- rhombohedral Ba3SiS4O in R3m, No. 160, at 1.5 GPa: PBEsol+SOC mean atomic volume 26.1 Å³ per atom
- tetragonal Pd6MnTa in P4/mmm, No. 123: GGA-PBEsol density of states N(E) averaged over approximately EF ± 0.2 eV 0.333 states/eV per atom, spin polarization around the Fermi energy 33.09 %, Voigt–Reuss–Hill shear modulus 95.42 GPa, Hill-averaged Young's modulus 248.1 GPa, elastic constant C11 347.8 GPa, elastic constant C12 103.2 GPa